Simulation summary

methylated amorphous SiO2 (a model of SiOCH), with 2.8 Si-CH3 and 1.4 OH per nm², carrying the product of O-H* + CoCp(CO)2 → O-Co(CO)2* + CpH, reaction Co(CO)2* + H2 → CoH(CO)2* + H* (with that H on an atom that held the fragment), 1.45 nm² cell; r²SCAN+rVV10 (remark: one patch of a glass that a learned potential made; the slab may have a lower form); H–O bond length of the newly formed bond in the product: 0.96 Å; Co–H bond length of the newly formed bond in the product: 1.51 Å
Si(100)-(2×1) with one Si–NH₂ and one Si–H per dimer and all Si–NH₂ sites along the same edge of the row, reaction N-H* + RuO4 → N-RuO3(OH)*, in-plane cell area 1.18 nm²; r²SCAN+rVV10; H–O bond length of the newly formed bond in the product: 0.97 Å; Ru–N bond length of the newly formed bond in the product: 2.19 Å
amorphous Ta₂O₅ with 4.7 OH/nm² after ruthenocene reacts as O-H* + RuCp2 → O-Ru(C₅H₅)* + CpH, reaction Ru(C5H5)* + H2 → RuH(C5H5)* + H* (with that H on an atom that held the fragment), in-plane cell area 1.27 nm²; r²SCAN+rVV10 (remark: one patch of a glass that a learned potential made; the slab has a lower form); H–O bond length of the newly formed bond in the product: 0.96 Å; Ru–H bond length of the newly formed bond in the product: 1.65 Å
amorphous MoO3 with 4.1 OH per nm² (a model of molybdenum's native oxide), carrying the product of O-H* + Ru(tmm)(CO)3 → O-Ru(CO)3(tmm·H)*, reaction Ru(CO)3(tmm·H)* + H2 → RuH(CO)3(tmm·H)* + H* (with that H on an atom that held the fragment), in-plane cell area 1.46 nm²; r²SCAN+rVV10 (remark: one patch of a glass that a learned potential made; the path was followed in a higher electronic state); H–O bond length of the newly formed bond in the product: 1.02 Å; Ru–H bond length of the newly formed bond in the product: 1.62 Å
amorphous WO3 with 4.1 OH per nm² (a model of tungsten's native oxide), carrying the product of O-H* + MoO2Br2 → O-MoO2Br* + HBr, reaction MoO2Br* + H2 → (MoO2Br·H2)* (with its H-H bond parted), 1.46 nm² cell; r²SCAN+rVV10 (remark: one patch of a glass that a learned potential made; the path was followed in a higher electronic state); length of the new H-O bond in the product (shorter of two): 0.97 Å; length of the new H-O bond in the product (longer of two): 0.97 Å
TiN(111), with a full layer of O in the places of the next N, and H on one O in three, carrying the product of Ru(chd)(CO)3 → Ru(chd)(CO)2* + CO, reaction Ru(chd)(CO)2* + H2 → RuH(chd)(CO)2* + H* (with that H on an atom that held the fragment), 0.93 nm² cell; r²SCAN+rVV10 (remark: other bonds change too); H–O bond length of the newly formed bond in the product: 1.05 Å; Ru–H bond length of the newly formed bond in the product: 1.68 Å